formula & symmetry & system & method & remark & result & lab value \\
\hline
1T-platinum disulfide & - & under an applied pressure of 1.5 GPa & r2SCAN+D3(BJ) & - & a-axis lattice constant 3.553 Å; lattice parameter c 4.838 Å; crystal density 8.137 g/cm^3; mean nearest-neighbor separation 2.383 Å; d$_{min}$(S–first shell) 2.383 Å; longest S bond length in the first coordination shell 2.383 Å & PtS2 (CdI2 type, P-3m1) at ambient pressure: a = 3.537 Å; PtS2 (hexagonal, P-3m1) at ambient pressure: density = 7.66 g/cm³ (powder) \\
HfRuAl$_2$ & I$\bar{4}$m2, No. 119 & - & DFT-PBEsol & - & a-axis lattice constant 4.443 Å; lattice parameter c 6.269 Å; crystal density 8.951 g/cm^3; mean nearest-neighbor separation 2.719 Å; average distance between Hf and its 8 nearest neighbours 2.719 Å & - \\
NiAl$_5$ & P$\bar{3}$m1, No. 164 & - & DFT-r2SCAN & - & a-axis lattice constant 2.794 Å; lattice parameter c 13.04 Å; crystal density 3.645 g/cm^3; mean nearest-neighbor separation 2.627 Å & - \\
Na$_2$Cu$_2$SeTe & P$\bar{6}$m2, No. 187 & - & DFT-HSE06 & - & a-axis lattice constant 4.299 Å; lattice parameter c 8.414 Å; crystal density 4.681 g/cm^3; mean nearest-neighbor separation 2.718 Å & - \\
Na$_2$SnGeTe$_4$ & Fmm2, No. 42 & - & DFT-PBEsol & - & a-axis lattice constant 8.356 Å; cell length b 10.43 Å; lattice parameter c 13.31 Å; crystal density 4.281 g/cm^3; mean nearest-neighbor separation 2.757 Å & - \\
CaYZn4 & F-43m & - & DFT-r2SCAN & - & a-axis lattice constant 7.708 Å; crystal density 5.663 g/cm^3; mean nearest-neighbor separation 2.870 Å & - \\
Si$_7$C & P$\bar{4}$m2, No. 115 & - & DFT-r2SCAN & - & a-axis lattice constant 3.649 Å; lattice parameter c 10.43 Å; crystal density 2.495 g/cm^3; mean nearest-neighbor separation 2.217 Å; d$_{min}$(C–first shell) 2.076 Å; longest C bond length in the first coordination shell 2.076 Å & - \\
Rh$_2$CdIn$_3$ & Fmmm, No. 69 & - & DFT-r2SCAN & - & a-axis lattice constant 5.996 Å; cell length b 9.076 Å; lattice parameter c 9.272 Å; crystal density 8.722 g/cm^3; mean nearest-neighbor separation 2.733 Å & - \\
Pd2In3 & P-3m1 & +1.2% uniaxial strain along [0001] & DFT-r2SCAN & doubtful: the k-mesh, or the interpolation on it, may be too coarse & a-axis lattice constant 4.531 Å; lattice parameter c 5.641 Å; d$_{min}$(In–first shell) 2.752 Å & unstrained Pd2In3 (D5_13, P-3m1): a = 4.535, c = 5.512 Å \\
BaMgAuAg & R3m & - & DFT-r2SCAN & - & a-axis lattice constant 4.770 Å; lattice parameter c 16.88 Å; crystal density 6.987 g/cm^3; mean nearest-neighbor separation 2.940 Å & - \\
WC-type molybdenum mononitride & P$\bar{6}$m2, No. 187 & - & DFT-r2SCAN & - & a-axis lattice constant 2.865 Å; lattice parameter c 2.845 Å; crystal density 9.026 g/cm^3; mean nearest-neighbor separation 2.182 Å & a = 2.87, c = 2.81 Å (Bh); MoN (hexagonal): density = 9.18 g/cm³ (theoretical density) \\
AlGa$_2$P$_2$Sb & Cm, No. 8 & +2% isotropic strain within the (100) plane & DFT-r2SCAN & - & a-axis lattice constant 13.26 Å; cell length b 4.099 Å; lattice parameter c 5.800 Å; crystal density 4.099 g/cm^3; mean nearest-neighbor separation 2.425 Å; d$_{min}$(Sb–first shell) 2.622 Å & - \\
VRuGa & I4mm & - & DFT-r2SCAN & - & a-axis lattice constant 3.013 Å; lattice parameter c 8.924 Å; crystal density 9.089 g/cm^3; mean nearest-neighbor separation 2.559 Å & - \\
MgGaNO & Pca2$_1$, No. 29 & - & DFT-r2SCAN & - & a-axis lattice constant 5.605 Å; cell length b 6.443 Å; lattice parameter c 5.193 Å; crystal density 4.393 g/cm^3; mean nearest-neighbor separation 1.945 Å & - \\
Li$_2$GeSe$_3$ & Imm2, No. 44 & -1% isotropic strain within the (001) plane & DFT-HSE06 & - & a-axis lattice constant 3.869 Å; cell length b 12.00 Å; lattice parameter c 6.044 Å; crystal density 3.829 g/cm^3; mean nearest-neighbor separation 2.390 Å; d$_{min}$(Se–first shell) 2.301 Å & - \\
SnGeSi & C2/m, No. 12 & -0.8% isotropic strain within the (100) plane & DFT-r2SCAN & - & a-axis lattice constant 13.78 Å; cell length b 4.113 Å; lattice parameter c 5.865 Å; crystal density 4.829 g/cm^3; mean nearest-neighbor separation 2.466 Å; d$_{min}$(Sn–first shell) 2.600 Å & - \\